[TM] ordered Zn0.5Hg0.5Te0.125S0.125Se0.75 [Pm] (remark: doubtful: it includes the strain energy of another functional's geometry): E_mix (ref. Zn2Hg2SSe3 and Zn2Hg2TeSe3, both R3m) = 0.106 meV/atom